Calculated properties

HSE predicts that Ca6Sn2O [Fm-3m] has a computed E$_g$^dir of 0.79 eV and a computed SOC-corrected band gap of 0.64 eV.
r²SCAN+rVV10 gives orthorhombic Rb$_2$Se$_3$(010)/cubic ScF$_3$(100) a W$_{sep}$ of 0.867 J/m², a minimum interfacial distance of 2.61 Å and an interfacial dipole energy of -2.88 eV.
r²SCAN+rVV10 gives orthorhombic BaZnF$_4$(010)/cuprite Cu$_2$O(110) a minimum interfacial distance of 1.93 Å and an interfacial dipole energy of -0.508 eV.
r²SCAN+rVV10 predicts that Cu(111) on a NbN(110) substrate has a separation between the metal and substrate slabs of 2.16 Å.